Computed values

Compound, Symmetry, Case, Theory, Remark, Top optical phonon [cm⁻¹]
C1 Ru6 Sc2, "Fm-3m, No. 225", -, PBEsol, without LO-TO splitting, 512
C23H11F5O2S2, "P-1, No. 2", at 0.5 gigapascals, r2SCAN+D3(BJ), without LO-TO splitting, 3274
C4H8N2OS, "P2_1/c, No. 14", at 2 gigapascals, rVV10, without LO-TO splitting, 3413
Au2 Ba1 Mg2, "I4/mmm, No. 139", -, PET-OMAD-S (machine-learned potential), without LO-TO splitting, 253
Ag4 Bi1 Sn1, "F-43m, No. 216", -, HSE06, without LO-TO splitting, 204
As1 Ga1 S4, "I-4, No. 82", -, PET-OMat-S (machine-learned potential), without LO-TO splitting, 390
HgCd2S2Se, P3m1, -, LDA, without LO-TO splitting, 289
Se2 Te1 Zn3, "I-4m2, No. 119", -, PBEsol, without LO-TO splitting, 218